Computed values

Crystal, Symmetry, System, Theory, Remark, Result
gaseous NbCl, -, name: niobium monochloride, PBE0-D3(BJ)//ωB97X-D3(BJ), not checked against measurements, vertical IP 7.38 eV; IP_ad 7.26 eV; EA_vert 0.82 eV
reaction CH3C* + O* → CH2C* + OH* on the Rh(211) surface, -, -, r2SCAN+rVV10//rev-vdW-DF2, the same calculation in rev-vdW-DF2 missed its lab check; the slab's lower magnetic state isn't used, ΔE‡ from the separately adsorbed reactants 0.83 eV
Ni(iPr-dad)2 adsorbed on Al/Ni-terminated NiAl(110), -, "iPr-dad: 1,4-diisopropyl-1,4-diazabutadiene", RPBE//rev-vdW-DF2, the same calculation in rev-vdW-DF2 missed its lab check, "surface binding energy of the adsorbate, Eb (negative if bound) 0.45 eV; formation energy relative to Ni(s), CH4(g), NH3(g) and H2(g) 19.95 eV"
cubic titanium monocarbide (TiC), "Fm-3m, No. 225", "C lattice sites left vacant at random, 6% of C sites, equivalent to 2.9 per 100 total lattice sites, no thermal vibrations, isotropic average", PBEsol + Kubo-Greenwood, not checked against measurements, residual electrical resistivity 172 μΩ cm; specific residual resistivity of the defects ρ0/c 60 μΩ cm per % of sites